Simulation summary

LDA gives AgAuInPd (No. 47) (remark: doubtful: it includes the strain energy of another functional's geometry) an enthalpy of formation of -0.27 eV atom⁻¹.